hybrid DFT (HSE06) run on VW3S4Te4 (P3m1) (remark: doubtful) finished: maximum atom-resolved spin moment = 1.859 μ_B